Calculated properties

Crystal, Case, Functional, Remark, Log10 of an upper bound on the high-pressure rate constant in s⁻¹ (200 °C), Log10 of an upper bound on the high-pressure rate constant in s⁻¹ (300 °C), Log10 of an upper bound on the high-pressure rate constant in s⁻¹ (400 °C)
gas-phase reaction AlH2Cl → AlHCl + H, -, a collision-limit estimate on r2SCAN-D4//PBE0-D3(BJ), not checked against measurements, -20.0, -13.5, -9.0
gas-phase reaction Mg(OAc)2 → Mg(OAc) + OAc, -, a collision-limit estimate on ωB97M-V//PBE0-D3(BJ), not checked against measurements, -40.3, -29.6, -22.2
gas-phase reaction Ti(OH)3 → Ti(OH)2 + OH, -, a collision-limit estimate on ωB97M-V//PBE0-D3(BJ), not checked against measurements, -37.2, -27.8, -21.3
the gas-phase reaction NbF5(NCMe) → NbF5 + MeCN, NCMe: acetonitrile, a collision-limit estimate on ωB97M-V//PBE0-D3(BJ), not checked against measurements, 8.7, 10.2, 11.3
gas-phase reaction BiMe2 → BiMe + Me, -, a collision-limit estimate on ωB97M(2)//PBE0-D3(BJ), not checked against measurements, -1.7, 1.6, 3.9
gas-phase reaction TaI2 → TaI + I, -, a collision-limit estimate on ωB97M-V//PBE0-D3(BJ), not checked against measurements; a ground state's spin is unsure; spin-orbit coupling is treated only roughly, -24.0, -17.0, -12.0
gas-phase reaction SiBr → Si + Br, -, a collision-limit estimate on ωB97M-V//PBE0-D3(BJ), not checked against measurements, -24.8, -17.9, -13.1
the gas-phase reaction Mo(OMe)5 → Mo(OMe)4 + OMe, -, a collision-limit estimate on ωB97M-V//PBE0-D3(BJ), not checked against measurements; a ground state's spin is unsure, -13.6, -8.1, -4.3
gas-phase reaction [Mo(OMe)4]2 → 2 Mo(OMe)4, -, a collision-limit estimate on PBE0-D3(BJ), not checked against measurements; a ground state's spin is unsure, -1.7, 1.8, 4.2
gas-phase reaction Co(acac)(CO)2 → Co(CO)2 + acac, acac: acetylacetonato, a collision-limit estimate on PBE0-D3(BJ), not checked against measurements; a ground state's spin is unsure, -19.8, -13.0, -8.3
gas-phase reaction CoCp(C2H4)(CO) → CoCp(CO) + C2H4, -, a collision-limit estimate on CCSD(T)//PBE0-D3(BJ), not checked against measurements; a large T1 diagnostic, 3.2, 6.0, 8.0
gas-phase reaction ScHCl2 → ScCl2 + H, -, a collision-limit estimate on r2SCAN-D4//PBE0-D3(BJ), not checked against measurements, -15.1, -9.7, -5.9
gas-phase reaction As(NMe2)2 → As(NMe2) + NMe2, -, a collision-limit estimate on ωB97M(2)//PBE0-D3(BJ), not checked against measurements; a ground state's spin is unsure, -7.5, -3.0, 0.2
gas-phase reaction ReO3(NEtMe) → ReO3 + NEtMe, -, a collision-limit estimate on PBE0-D3(BJ), not checked against measurements, -19.0, -12.3, -7.6
gas-phase reaction Ge2H6 → GeH3 + GeH3, -, a collision-limit estimate on ωB97M-V//PBE0-D3(BJ), not checked against measurements, -13.2, -7.9, -4.1
the gas-phase reaction SnI → Sn + I, -, a collision-limit estimate on ωB97M-V//PBE0-D3(BJ), not checked against measurements; spin-orbit coupling is treated only roughly, -12.8, -8.2, -4.9